Calculated properties

1. substitutional W_Cu at the coincidence boundary between θ-CuAl2 (001) with Al termination and TiN (001), one impurity atom per 0.72 nm², near-coincidence match of 1:4 surface cells, in-plane rotation 0°, misfit accommodated by straining TiN 0.3% and 0.3%: DFT-PBEsol (remark: the same calculation in r2SCAN missed its lab check; an idealized interface, with no sites tried inside the TiN; may depend strongly on the coverage) Rice-Wang change in the work of separation per solute atom (negative if embrittling) (solute on the CuAl2 fracture surface) 0.58 eV
2. clean Mo(110), band of the bend of CH bonded to two C and two Mo (mixed with the C-C stretch of CH bonded to two C and two Mo; the highest in wavenumber of 5 such; one mode per cell) at the reacting site after the step C5H5* → C5H4* + H* (earlier: Cp is adsorbed alone), computational cell 1.1 nm² in area: r2SCAN+rVV10 (remark: the product may have lower forms) share of the named motion in the band 46 %
3. fourth intermediate in the aqueous cleavage of the W-O bond of WO2(OH)-OWO2OH (a cluster model of WO3) by H2O2 (keeping its O-O bond), 3 further explicit waters, etchant at 1 mol/L, a path on which the metal first binds the new group; at this point: with the bond whole and a new group other than water on the metal: ωB97M-V/SMD//B3LYP-D4 W-O Wiberg bond order (bond to the leaving group) 0.21, intrinsic atomic orbital charge on the central W 2.13 e, intrinsic atomic orbital charge on the leaving O -0.83 e
4. CuAu-type GaInAs2, substitutional antimony impurity at the gallium site, total magnetic moment 0 μB for q = +2 and 1 μB for q = +1: HISS (remark: this method missed its lab check) transition level above valence band (+2/+1) 0.71 eV, transition level below conduction band (+2/+1) 0.24 eV